Computed values

WMo3Te8 (Pmm2); rVV10; E$_{form}$: -0.13 eV/atom